Simulation summary

HSE06@PBE predicts that PbHfSi4N8 in No. 160 has a computed band-gap energy of 1.3 eV.
GW (G0W0 from PBE) predicts that AlIn3P2As2 in No. 6 has a computed band-gap energy of 1.0 eV.
HSE gives a film with its surfaces parallel to the (11-20) planes of GaLiSe2 (thickness t ≈ 8 Å (ordered-cell indices), S substitution at the outermost Se sites) a computed band-gap energy of 2.4 eV.
HSE06@PBE predicts that the NaCl-type SrSe (110) surface (6.6 Å slab) has a computed band-gap energy of 2.0 eV. In experiments on bulk SrSe (NaCl type, Fm-3m), the band gap is 3.81 eV (single crystal, 2 K, indirect, X conduction band to Γ valence band).